First-principles data

bare Mo(110), reaction aniline → NHPh* + H* (dissociative adsorption), 1.12 nm² cell by transition-state theory on r2SCAN+rVV10 (remark: this method missed its lab check on barriers) -> log10 of the rate constant of crossing the barrier in s⁻¹ (from the adsorbed state, 100 °C) 3.2, log10 of the rate constant of crossing the barrier in s⁻¹ (from the adsorbed state, 200 °C) 5.3, log10 of the rate constant of crossing the barrier in s⁻¹ (from the adsorbed state, 300 °C) 6.7, log10 of the rate constant of crossing the barrier in s⁻¹ (from the adsorbed state, 400 °C) 7.7
Nb2N (space group P-31m), Co on Nb's site by optB86b-vdW on r2SCAN geometries (remark: not checked against measurements) -> solution energy (against bulk Co and bulk Nb) 2.42 eV
oxygen vacancy occupied by one hydrogen atom in low-density amorphous InGaZnO4 (ρ = 5.24 g/cm³), total charge -1, r(H–Ga)₁ = 1.69 Å, r(H–Ga)₂ = 1.82 Å, r(H···O) = 2.59 Å to the nearest O by DFT-r2SCAN (remark: a learned potential made the glass; this method's wavenumbers just missed their lab check) -> highest harmonic wavenumber of H 1442 cm-1, Bader charge of H -0.47 e
β-Ga2O3 (C2/m) with W on 4.17% of the Ga sites (1.6×10²¹ cm⁻³), periodic array of neutral dopants, site beside 6 O, at the undoped r2SCAN lattice, site symmetry m, no spin-orbit coupling by DFT-r2SCAN (remark: not checked against measurements) -> theoretical band gap of the undoped host 2.964 eV